With GGA-PBEsol, we obtain for Ta2W3Sn (space group Cmmm, No. 65) a DOS near E_F (about ±0.2 eV) of 0.586 states/eV per atom. With MS-B86bl, we obtain for Mg2Zn2SSe3 (space group P-421m, No. 113) a median photon energy of the optical transitions of 6.256 eV.